First-principles data

Q: What does scalar-relativistic LDA give for the Y + Ag system (two neutral atoms in free space) (lowest electronic state found, head-on collision, by centre-of-mass energy) (remark: not checked against measurements)?
A: The distance of closest approach at 1000 eV is 0.680 angstrom and the distance of closest approach at 3000 eV is 0.4803 angstrom.

Task: estimate the scalar-relativistic Hartree-Fock result for the Sc + Pd system (two neutral atoms in free space) (lowest electronic state found, head-on collision, by centre-of-mass energy) (remark: not checked against measurements).
Answer: distance of closest approach at 1000 eV 0.592 angstrom and distance of closest approach at 3000 eV 0.4056 angstrom

Q: What does scalar-relativistic ωB97M-V give for an isolated pair of neutral Cr and Tc atoms (lowest electronic state found, head-on collision, by centre-of-mass energy) (remark: not checked against measurements)?
A: The distance of closest approach at 1000 eV is 0.592 angstrom and the distance of closest approach at 3000 eV is 0.4104 angstrom.

Q: What does scalar-relativistic MP2 give for the Li + Tc system (two neutral atoms in free space) (lowest electronic state found, head-on collision, by centre-of-mass energy) (remark: not checked against measurements)?
A: The distance of closest approach at 1000 eV is 0.3183 angstrom and the distance of closest approach at 3000 eV is 0.1842 angstrom.